Crystal & Symmetry & Case & Method & Result \\
\hline
Ti2Pd3NiGe3 & Amm2 & +3% biaxial strain in the (001) plane & r2SCAN meta-GGA & longest Ge–neighbour distance in the first coordination sphere 2.866 Å; perpendicular strain ε$_{⊥}$ along the (001) normal -2.784 % \\
VCoGe & Pnma & - & r2SCAN meta-GGA & longest Ge–neighbour distance in the first coordination sphere 2.600 Å \\